Crystal, Symmetry, System, Method, Volume per atom [A^3/atom]
indium silver oxide InAgO, "Cmme, No. 67", at 2.5 GPa, r²SCAN, 17.4